First-principles data

Crystal & Symmetry & System & Functional & Remark & me* [m_e] & observed \\
\hline
SnO2 & P6222 & - & r2SCAN & - & 0.36 & SnO2 (P42/mnm): electron mass = 0.3 m_e (density-of-states) \\
AlIn3Zn2O8 & R-3m, #166 & - & PBEsol+U & - & 0.22 & - \\
ZrHfGeSiO8 & I-4, #82 & +1.6% biaxial strain in the (001) plane, other dimensions held & PBE & doubtful & 1.64 & - \\
cubic perovskite HfSrO3 & - & - & rSCAN & - & 0.48 & - \\
Au3CsO2 & P-3m1, #164 & - & PBE & - & 1.42 & - \\
Ti3HfO8 & C2/m, #12 & +1.5% uniaxial strain along [001] & WC & doubtful & 0.91 & - \\
AlGaInP3 & P3m1, #156 & +1% biaxial strain in the (0001) plane & TASK & - & 0.19 & - \\
GeSi3O8 & C2/m & - & r2SCAN & - & 0.47 & - \\
GaAuF4 & Cmmm, #65 & - & r2SCAN+D3(BJ) & - & 0.63 & - \\
GeSiO4 & Cmmm, #65 & - & PBEsol & - & 0.34 & - \\
In3GaSe4 & P3m1 & -0.75% uniaxial strain along [1-100] & PBE+D3(BJ) & - & 0.08 & - \\
Al2PbS4 & Cccm, #66 & - & PBE & - & 0.53 & - \\
MgCdZnO3 & Cm & at 12 GPa & LDA & - & 0.18 & - \\
demicheleite-(Cl) (BiSCl) & Pnma, #62 & -0.5% biaxial strain in the (001) plane & LDA & - & 0.77 & - \\
Sb2Se2Te & - & sheet, +2.25% biaxial strain in its plane & PBEsol & - & 0.10 & - \\
TiZr2HfO8 & I-42m, #121 & +0.5% uniaxial strain along [110] & PBEsol & doubtful & 2.90 & - \\